- YPd4Ga2Al (space group R-3m): r²SCAN real permittivity ε′ at 633 nm -11, ε<sub>2</sub> at 633 nm 7.4
- tetragonal La<sub>2</sub>Mg<sub>2</sub>Co (space group P4/mmm): r²SCAN real permittivity ε′ at 633 nm -7.1, ε<sub>2</sub> at 633 nm 11
- hexagonal TiIrGa (space group P-62m): r²SCAN real permittivity ε′ at 633 nm 16, ε<sub>2</sub> at 633 nm 34
- La3SbSe2 (space group Immm): r2SCAN+rVV10 real permittivity ε′ at 633 nm 5.0, ε<sub>2</sub> at 633 nm 3.7
- YPd4Ge2 (space group P42/mnm): r²SCAN real permittivity ε′ at 633 nm -7.8, ε<sub>2</sub> at 633 nm 14
- SbTeSe (space group C2/m): r2SCAN+rVV10 real permittivity ε′ at 633 nm 27, ε<sub>2</sub> at 633 nm 12
- cubic Ca<sub>2</sub>ZnAl (space group Fm-3m): r²SCAN real permittivity ε′ at 633 nm 0.57, ε<sub>2</sub> at 633 nm 13
- cubic SrPdP (space group P2<sub>1</sub>3): r²SCAN real permittivity ε′ at 633 nm 8.6, ε<sub>2</sub> at 633 nm 13
- hexagonal CaEuPd<sub>4</sub>Tl<sub>2</sub> (space group P-6m2): r²SCAN real permittivity ε′ at 633 nm -5.9, ε<sub>2</sub> at 633 nm 9.7
- monoclinic Ti<sub>3</sub>Ni<sub>7</sub>P<sub>4</sub> (space group C2/m): r²SCAN real permittivity ε′ at 633 nm 3.1, ε<sub>2</sub> at 633 nm 24
- Pd4PtSb2 (space group P4/mmm): r²SCAN real permittivity ε′ at 633 nm -5.7, ε<sub>2</sub> at 633 nm 24
- Nb4RhPt3 (space group P4/mmm): r²SCAN real permittivity ε′ at 633 nm -7.5, ε<sub>2</sub> at 633 nm 35
- cubic Sc<sub>2</sub>PtAg (space group Fm-3m): r²SCAN real permittivity ε′ at 633 nm -2.3, ε<sub>2</sub> at 633 nm 5.9
- orthorhombic Pd<sub>8</sub>Ga<sub>2</sub>Ge (space group Immm): r²SCAN real permittivity ε′ at 633 nm -7.5, ε<sub>2</sub> at 633 nm 21
- Zr2Pt2Zn (space group P4/mbm): r²SCAN real permittivity ε′ at 633 nm 0.32, ε<sub>2</sub> at 633 nm 15
- tetragonal TiPd<sub>6</sub>Sn (space group P4/mmm): r²SCAN real permittivity ε′ at 633 nm 3.8, ε<sub>2</sub> at 633 nm 42
- tetragonal Ca<sub>2</sub>AgGa<sub>7</sub> (space group P4mm): r²SCAN real permittivity ε′ at 633 nm -2.6, ε<sub>2</sub> at 633 nm 31
- orthorhombic Zr<sub>2</sub>CuAu (space group Pmma): r²SCAN real permittivity ε′ at 633 nm 11, ε<sub>2</sub> at 633 nm 23
- cubic HfTiMnRu (space group F-43m): r²SCAN real permittivity ε′ at 633 nm 3.3, ε<sub>2</sub> at 633 nm 19
- cubic TaMn<sub>4</sub>Al (space group F-43m): r²SCAN real permittivity ε′ at 633 nm -3.1, ε<sub>2</sub> at 633 nm 32
- hexagonal LaRh<sub>4</sub>B (space group P6/mmm): r²SCAN real permittivity ε′ at 633 nm -2.7, ε<sub>2</sub> at 633 nm 28
- tetragonal Rh<sub>8</sub>Sn (space group I4/mmm): r²SCAN real permittivity ε′ at 633 nm -21, ε<sub>2</sub> at 633 nm 29
- rhombohedral CuAu<sub>6</sub>Zn<sub>8</sub> (space group R-3): r²SCAN real permittivity ε′ at 633 nm -11, ε<sub>2</sub> at 633 nm 14
- orthorhombic Ca<sub>3</sub>Pt<sub>4</sub>As<sub>4</sub> (space group Pmmm): r²SCAN real permittivity ε′ at 633 nm -0.51, ε<sub>2</sub> at 633 nm 12